Computed values

At the DFT (r2SCAN) level, C trapped at a vacancy of Ru in RuTi (Pm-3m) (C next to 1 Ru and 4 Ti) shows a d$_{min}$(C-Ru) of 2.05 angstrom, a d$_{min}$(C-Ti) of 2.06 angstrom and an off-center displacement of C from the vacancy at the nearest ideal Ru site of 1.30 angstrom.

According to optB86b-vdW on r²SCAN geometries, Ag migration by the vacancy mechanism in TiSi2 (Cmcm) (on Si's site, paired with a vacancy of Si, axes a < c < b) (remark: not checked against measurements; activation energies built on it missed their lab check) has an E$_m$ along [100] of 0.65 eV, an upper-bound migration barrier for diffusion in the (010) plane of 0.65 eV, an upper bound on the migration barrier for three-dimensional diffusion of 2.15 eV and a highest saddle-point energy for solute jumps, relative to the most stable solute–vacancy pair of 0.65 eV.

At the DFT (r2SCAN) level, the Li interstitial paired with C at the O position (Li$_{\mathrm{i}}$–C$_{\mathrm{O}}$) in alpha-quartz silica (charge -1) shows a Si Bader charge (one atom, 0.7 Å from the defect center) of 3.10 e, an O Bader charge (one atom, 1.1 Å from the defect center) of -1.64 e, an average Bader charge of 2 O atoms 1.8 Å from the defect center of -1.62 e, an O Bader charge (one atom, 2.7 Å from the defect center) of -1.57 e, an O Bader charge (one atom, 3.3 Å from the defect center) of -1.62 e and a Si Bader charge (one atom, 3.4 Å from the defect center) of 3.10 e.

According to HSE06 (partly with r²SCAN force constants) + T-matrix and Boltzmann transport, interstitial Au in wurtzite AlN (P63mc) (charge +1, no free-carrier scattering, 1e20 defects/cm³) (remark: the same calculation in r2SCAN missed its lab check on dopants that give free carriers; the defect's scattering is probably a little low; rough, as an atom is too loosely held to be harmonic) has a mean inverse phonon lifetime at 2 THz from defect-induced force-constant changes alone of 1.0 ns⁻¹, a mean inverse phonon lifetime at 3 THz from defect-induced force-constant changes alone of 10 ns⁻¹, a mean inverse phonon lifetime at 4 THz from defect-induced force-constant changes alone of 120 ns⁻¹, a mean inverse phonon lifetime at 6 THz from defect-induced force-constant changes alone of 140 ns⁻¹, a mean inverse phonon lifetime at 8 THz from defect-induced force-constant changes alone of 160 ns⁻¹ and a mean inverse phonon lifetime at 12 THz from defect-induced force-constant changes alone of 220 ns⁻¹.

According to HISS, interstitial O near the interface of orthorhombic Hf0.5Zr0.5O2(100) on amorphous Al2O3 (0.6 Å into the orthorhombic Hf0.5Zr0.5O2 from interface 1, bonded to 1 Al + 1 Hf + 1 O + 1 Zr at charge +2, bonded to 1 Al + 1 Hf + 1 Zr at charge -2) (remark: one site in one model; the defect moves or rebonds away from this site; the same calculation in HSE06 missed its lab check) has a Fermi energy, from the orthorhombic Hf$_{0.5}$Zr$_{0.5}$O$_2$ VBM, at which charge states +2 and 0 are equally stable of 1.73 eV and a Fermi energy, from the orthorhombic Hf$_{0.5}$Zr$_{0.5}$O$_2$ VBM, at which charge states 0 and -2 are equally stable of 3.11 eV.

According to BEEF-vdW on rev-vdW-DF2 geometries, an ordered monolayer of the phosphonic acid C12H11O3P (R-PO(OH)2 → RPO3H* + ½ H2, R = biphenyl-4-yl) on bare Ir(111) (remark: this kind of calculation missed its lab check) has an energetically most favorable coverage on a per-molecule basis (out of 3.93, 4.49 and 5.24) of 3.93 molecules/nm².

At the PBEsol on rescaled r²SCAN geometries level, one boron atom introduced into the amorphous Ta$_{36}$Si$_{14}$N$_{50}$ structure (in one cell, at the most stable site, with nearby atoms Si 2.05, Si 2.15, Ta 2.29, Ta 2.44, Ta 2.59, Ta 2.63, Ta 2.69, Ta 2.92 Å away, without zero-point energy) (remark: not checked against measurements; a learned potential made the glass) shows a solution energy at the most stable site per atom, relative to α-rhombohedral B of -0.11 eV.

According to r²SCAN on r²SCAN+rVV10 geometries, reacted SnCl4 (split into Sn (on W) and 4 × Cl (on W)) on bare (110)-oriented tungsten surface (coverage 0.88 per nm²) (remark: other products may be lower) has a work function of the adsorbate-covered surface of 4.59 eV.

According to RPBE-D3//r²SCAN+rVV10, MgCp2 adsorbed on bare hexagonal La2O3(0001) (coverage 0.83 per nm², intact) (remark: not checked against measurements; partly dissociated, with a bond stretched by over 18%) has a ΔE$_{ads}$ (negative means binding) of -0.98 eV.

At the hybrid DFT (HSE06) level, Sc at the Hf position (Sc$_{\mathrm{Hf}}$) in orthorhombic HfO$_2$ (hafnia) (Pca2$_1$) (net spin 1 μB at charge 0 and 0 μB at charge -1) (remark: the same atoms are lower as another defect; from an extrapolated curve; such barriers missed their lab check, and real ones can be far lower) shows a classical barrier to hole trapping by the defect in charge state -1, from configuration-coordinate curves of 0.03 eV and a Marcus barrier height for hole trapping at the defect with charge -1 of 0.04 eV.

According to hybrid DFT (HSE06), Y at the Al position paired with C at the O position (Y$_{\mathrm{Al}}$–C$_{\mathrm{O}}$) in α-aluminum oxide (charge +3, spin 1/2, about C1 symmetry, nucleus: O with 4 Al at 1.84 to 1.96 Å, 2.52 Å from the atom with the most spin) (remark: the sign means little, as η is near 1) has a ¹⁷O quadrupole coupling constant of 2.13 MHz and a quadrupole asymmetry parameter of 0.90.

According to optB88-vdW//rev-vdW-DF2, the elementary step CpHf(N(CH$_3$)$_2$)2* → CpHf(N(CH$_3$)$_2$)* + N(CH$_3$)$_2$* over HfN(100) with mixed Hf/N termination (remark: the same calculation in rev-vdW-DF2 missed its lab check) has an E$_a$ from the adsorbed reactant of 0.86 eV.

At the harmonic transition-state theory on RPBE//rev-vdW-DF2 level, the dissociation of adsorbed AlH$_3$(N(CH$_3$)$_3$) into adsorbed AlH$_3$ and adsorbed N(CH$_3$)$_3$ on Mo(110) with 5.3 I nm⁻² preadsorbed (1.12 nm² cell) (remark: it may split as it lands; the layer rearranges into a higher form than its reference, and a lower one may exist; no saddle, and the path may rise further; may be too fast, as any rise to the separated fragments isn't counted) shows a log₁₀ of the forward rate constant k$_f$ (s⁻¹) at 200 °C of 5.0, a log₁₀ of the forward rate constant k$_f$ (s⁻¹) at 300 °C of 6.6 and a log₁₀ of the forward rate constant k$_f$ (s⁻¹) at 400 °C of 7.8.

At the hybrid DFT (HSE06) level, Y,V-codoped polar orthorhombic Hf$_{0.5}$Zr$_{0.5}$O$_2$ (Pca2₁) with 9.38% Y and 9.38% V on the cation sites (stress-free, one quasi-random Hf13Zr13Y3V3O64 cell, single domain, axis 1 the long one and 3 along the polarization as counted from fluorite) (remark: not checked against measurements; the polar phase is strongly distorted; uncertain, as one strain is very soft) shows a piezoelectric coefficient d$_{31}$ of -11.4 pm/V, a piezoelectric coefficient d$_{32}$ of -3.7 pm/V, a piezoelectric coefficient d$_{15}$ of -56.0 pm/V and a piezoelectric coefficient d$_{24}$ of 14.7 pm/V.

According to DFT (r2SCAN), a Ga atom (with a share of the trapped electrons; neighbours O at 1.85, 1.93 and 2.02 Å; nearest metal Ga at 2.47 Å; 1.75 Å from the defect) at an O vacancy holding one H (charge -1; as H on metal; the missing O was bonded to 2 Ga; nearest metals Ga at 1.4 Å, Ga at 1.7 Å, Ga at 2.6 Å, In at 2.9 Å and In at 3.5 Å) in amorphous In-Ga oxide (In:Ga = 1:2) (remark: such values missed their lab check; a learned potential made the glass; metals trap two of the electrons, and in HSE06 such forms are almost never as stable as charge +1; the sign means little, as η is near 1) has a gallium-71 quadrupolar coupling C_Q of -29.8 MHz and a η (EFG) of 0.93.

At the r²SCAN with HSE06 band edges level, B on P's site in InAl3P4 (P-43m) (an ordered alloy) shows a highest stable charge state of 1 e and a lowest thermodynamically stable charge state of -2 e.

At the LDA on r²SCAN+rVV10 geometries level, N dopant on the O site at the 180° (010) domain wall in orthorhombic Pca2_1 HfO$_2$ (with the tetragonal pattern kept and the polar layers in register, charge -1, defect at (0.25, 0.75, 0.25) of the non-polar parent's cell, 3-fold O site, one defect per 106 Å² of wall, wall moving with oxygen staying in its cation tetrahedron) (remark: not checked against measurements; uncorrected for its images' field, which can attract the wall; may be far too low, as this method favours a form midway through the step) shows an activation energy of the single wall step that crosses the defect, taken in the easier direction of 0.102 eV and a barrier to the wall stepping through the defect in the less favourable direction of 0.104 eV.

At the r²SCAN+rVV10 level, the reaction Al-O + HF → Al-F + H-O of one molecule with one Al-O bond in amorphous MgAl2O4 (at one 1.84 Å bond picked for a low transition state, with the attacked Al bonded to 5 O, and the leaving O to 2 Al and 1 Mg at angles of 94° and 141° to the bond, before the molecule comes) (remark: a learned potential made the glass) shows a net charge on the attacked Al by Bader partitioning of 2.49 e and a q$_{Bader}$(leaving O) of -1.64 e.

At the r²SCAN with semicore states level, an O atom (bonded to 1 Ga and 2 Zn at 1.80 to 1.95 Å) in non-crystalline In–Ga–Zn oxide with [In]:[Ga]:[Zn] = 1:3:6 (defect-free, quenched sample 8) (remark: such values missed their lab check; a learned potential made the glass; the sign means little, as η is near 1) shows a C_Q(¹⁷O) of -3.13 MHz.

According to HSE06-D3(BJ)//r²SCAN+rVV10 with a CCSD(T) cluster correction, the reaction N-SiMe(NMe2)2* + NH3 → N-SiMe(NH2)(NMe2)* + HNMe2 (co-reactant's ligand exchange; following N-H* + SiMe(NMe2)3 → N-SiMe(NMe2)2* + HNMe2; the grafted Si is bonded to one NH of the surface) on β-Si$_3$N$_4$(0001) surface with 6.0 NH$_2$/nm² and 6.0 NH/nm² (1.50 nm² cell) (remark: not checked against measurements) has a ΔE$_{ads}$ of the pre-reaction complex (negative when bound) of -0.39 eV, a ΔE from infinitely separated reactants to infinitely separated products of 0.03 eV, a reaction energy ΔE from non-interacting reactants to adsorbed products, desorption not included of -0.32 eV and a desorption energy E$_{des}$ of the gaseous product of 0.35 eV.

According to DFT (r2SCAN), an O atom (bonded to 1 In and 2 Ga; 3.11 Å from the defect) at an O vacancy (charge 0; the missing O was bonded to 2 In and 2 Ga; nearest metals Ga at 1.7 Å, In at 1.9 Å, Ga at 2.6 Å, In at 2.7 Å and Ga at 3.6 Å) in non-crystalline In–Ga–Zn oxide with [In]:[Ga]:[Zn] = 2:3:1 (remark: such values missed their lab check; a learned potential made the glass) has a C_Q(¹⁷O) of 6.11 MHz and a η (EFG) of 0.33.

According to DFT (r2SCAN), Si at the Ga position paired with Li at the Ga position (Si$_{\mathrm{Ga}}$–Li$_{\mathrm{Ga}}$) in wurtzite gallium nitride (charge 0, Cs symmetry, local vibrational mode: the 4th highest of 11, mainly a stretch of N-Si) (remark: may lie within the host's longitudinal optical band) has a KE(N)/KE(mode) for N at 1.79 Å from defect Si (maximum over 3 such atoms) of 0.37, a mode kinetic energy fraction on the defect Si of 0.18, a fraction of the mode's kinetic energy on an N atom 1.97 Å from the defect's Li (larger fraction of 2 such atoms) of 0.06, a fraction of the mode's kinetic energy on an N atom 1.97 Å from the defect's Li (smaller fraction of 2 such atoms) of 0.04, a proportion of the vibrational mode's kinetic energy carried by an N neighbour 1.79 Å away from the Si of the defect (2nd greatest share of 3 such neighbours) of 0.04 and a mode kinetic energy fraction on N at 1.79 Å from the defect Si atom (3rd highest value among 3 such neighbors) of 0.02.

At the DFT (r2SCAN) level, Ce at the Sr position (Ce$_{\mathrm{Sr}}$) in orthorhombic strontium bismuth tantalate (Cmc2$_1$) shows a Bader charge of the Ce atom in charge state +2 of 2.41 e and a Bader charge of the Ce atom in charge state +1 of 2.17 e.

According to transition-state theory on ωB97M-V//r²SCAN+rVV10 with a CCSD(T) cluster correction, the reaction SiH2(g) + Cl* → SiH2Cl* (insertion in a surface bond) at a surface Sn atom next to Ge on Ge(001)-2x1:Cl (2.56 nm² cell) (remark: not checked against measurements; a lower path may exist) has a log10 k$_{ads}$→TS (k in s⁻¹) at 300 °C of 10.8, a log10 k$_{ads}$→TS (k in s⁻¹) at 400 °C of 11.0 and a log10 k$_{ads}$→TS (k in s⁻¹) at 500 °C of 11.1.

According to PBEsol on HSE06 geometries, Cr on B's site in BN (F-43m) (charge -2, spin 5/2, about Td symmetry, nucleus: N with 3 B at 1.48 Å and 1 Cr at 1.88 Å, 1.88 Å from the atom with the most spin, mean of 4 alike) has an isotropic hyperfine parameter A$_{iso}$ of ¹⁴N of -1.62 MHz, a nitrogen-14 anisotropic hyperfine parameter (A∥ − a)/2 of 0.41 MHz, a ¹⁴N quadrupole coupling constant e²qQ/h of -2.47 MHz and an integrated spin magnetization in the atom's Voronoi volume of 0.089 electrons.

At the B3LYP-D4/C-PCM level, the third transition state in the aqueous cleavage of the Si-Ge bond of Si(GeH3)(OH)F-GeH3 (a cluster model of SiGe) by OH⁻ (3 further explicit waters, etchant at 1 mol/L, associative path; at this point: H transfer) shows a Si–Ge(leaving group) distance of 4.155 angstrom and a magnitude of the imaginary frequency ν‡ of 1334 cm-1.

According to PBEsol (partly with r²SCAN force constants) + T-matrix and Boltzmann transport, the B interstitial (B$_{\mathrm{i}}$) in germanium-I (charge -1, no free-carrier scattering, 1e20 defects/cm³) (remark: the same calculation in r2SCAN missed its lab check on dopants that give free carriers; rough, as its electronic state depends on the k-points; the host's gap nearly or wholly closes in this functional; sensitive to a small gap between the defect's levels) has a mean defect-induced phonon scattering rate at 0.5 THz of 0.17 ns⁻¹, a mean defect-induced phonon scattering rate at 1 THz of 4.8 ns⁻¹, a mean defect-induced phonon scattering rate at 1.5 THz of 120 ns⁻¹, a mean defect-induced phonon scattering rate at 2 THz of 89 ns⁻¹, a mean defect-induced phonon scattering rate at 3 THz of 83 ns⁻¹ and a mean defect-induced phonon scattering rate at 4 THz of 55 ns⁻¹.

According to r²SCAN-D4/SMD//B3LYP-D4, the aqueous cleavage of the Si-N bond of Si(SiH3)2(NH2)-NHSiH3 (a cluster model of silicon-rich nitride) by HF2⁻ (3 further explicit waters, etchant at 1 mol/L, associative path) (remark: this method missed its lab check; probably overstates the barrier, as another protonated group would leave first; ωB97M-V's Si-N barriers are far below those from measured etch rates) has an overall free-energy barrier ΔG‡ (25 °C, largest climb from the reactants or any earlier minimum) of 54.5 kJ/mol and a log10 of the pseudo-first-order Eyring rate constant per bond in s⁻¹ at 25 °C and 1 mol/L etchant of 3.2.

At the r²SCAN+rVV10 level, an adsorbed Co6 cluster on otherwise adsorbate-free wurtzite ZnO(10$\bar{1}$0) (lowest flat-lying form) (remark: the flat form isn't level) shows a closest Co···Co contact within the cluster of 2.25 angstrom, a d$_{min}$(O_surf) of 1.85 angstrom, a q$_B$(cluster) of 1.18 e, a net Hirshfeld spin moment of the cluster of 12.9 μB and an adhesion energy from a single-point free-cluster reference at the supported geometry (positive if bound) of 8.02 eV.

According to DD-r²SCAN, C on O's site next to Ti on Zr's site in monoclinic ZrO2 (P21/c) (in its lowest form at each charge) (remark: not checked against measurements) has a min eig(P$_{ij}$), elastic dipole tensor, q = -2, E$_F$ − E$_{VBM}$ = 0 (positive for expansion) of -1.9 eV, a second-largest principal value of the elastic dipole tensor P$_{ij}$ at q = -2 with the Fermi level at the valence band edge (positive sign for expansion) of 2.7 eV and a P$_{max}$(q = -2, E$_F$ = E$_{VBM}$), largest eigenvalue of the elastic dipole tensor (positive = expansion) of 9.7 eV.

According to r²SCAN + T-matrix and Boltzmann transport, Mn on C's site in 4H-SiC (P63mc) (4H polytype, quasi-cubic (k) C site, charge +1, 2 unpaired electrons, Mn relaxed off the site, like an interstitial beside a vacancy, no free-carrier scattering, 1e20 defects/cm³, averaged over directions) (remark: this method missed its lab check on dopants that give free carriers; the defect's scattering is probably a little low; leaves out scattering by the defect's spin or reorientation) has a LTC at 300 K with the defect modelled solely by changes in interatomic force constants of 209 W/(m·K).

According to DFT (r2SCAN), S at the O position paired with S at the O position (S$_{\mathrm{O}}$–S$_{\mathrm{O}}$) in beta-gallium(III) oxide (C2/m) (in its lowest form at each charge) (remark: the pair may not be bound; not checked against measurements) has a V$_{rel}$ (q = 0) of 22.5 Å³, a strain derivative of the formation energy in charge state 0 under tensile biaxial strain in the (001) plane of -221 meV/% and a ∂E$_{form}$/∂ε for [100] uniaxial loading with free lateral relaxation, tensile strain positive, charge 0 of -4 meV/%.